{"formula": "M-type LuTaO4", "sg": "C2/c", "xc": "LDA", "calculated widest gap in the density of states around E_F [eV]": 3.980, "calculated highest occupied to lowest unoccupied eigenvalue gap [eV]": 3.980}
{"formula": "ramsdellite TiO2", "sg": "Pnma", "case": "W replacing Ti (WTi), 1 in 8", "xc": "r2SCAN", "total spin magnetic moment of the cell [Bohr magnetons]": 2}
{"formula": "In2AlSb3", "sg": "P1", "xc": "WC", "N(E) within ~0.4 eV of E_F [states/eV per atom]": 0.389}
{"formula": "HfSnPtSe6", "sg": "Cm", "case": "sheet, 1 layer", "xc": "r²SCAN+D3(BJ)-ATM", "electron affinity (EA) [eV]": 4.85}
{"formula": "SrPtGa (11-20) surface", "sg": "P-6m2", "case": "4.3 Å film", "xc": "MGGAC", "work function φ [eV]": 3.14}
{"formula": "CsRb4Br5 (110) surface", "sg": "I4/mmm", "case": "10.4 Å film", "xc": "HSE06", "surface formation energy [J m-2]": 0.09}
{"formula": "Rh2Ni5Al7", "sg": "P2/m", "case": "neutral Al-site vacancy (VAl) (site 1 of 4), 28-atom cell, from the pure elements", "xc": "HSE06", "remark": "doubtful: it includes the strain energy of another functional's geometry", "formation enthalpy [eV]": 2.89}
{"formula": "SrCaI4", "sg": "P2/m", "case": "Te replacing I (TeI) (next to 1 Ca and 2 Sr), 1 in 16", "xc": "PBEsol+D3", "remark": "doubtful: it includes the strain energy of another functional's geometry", "substitution energy [eV]": 2.87}